Calculated properties

r2SCAN+rVV10 with HSE06 band edges gives orthorhombic ZnSiN₂(010) on a cubic AlP(110) substrate a barrier height for holes going from ZnSiN₂ to AlP of -1.24 eV and a barrier height for electrons going from AlP to ZnSiN₂ of 1.38 eV.

r2SCAN+rVV10 with HSE06 band edges gives P63mc ZnO(11-20) on Cm ScAl3N4(010) [wurtzite (11-20)] a barrier height for holes going from ZnO to ScAl₃N₄ of -0.338 eV and a barrier height for electrons going from ScAl₃N₄ to ZnO of -2.86 eV.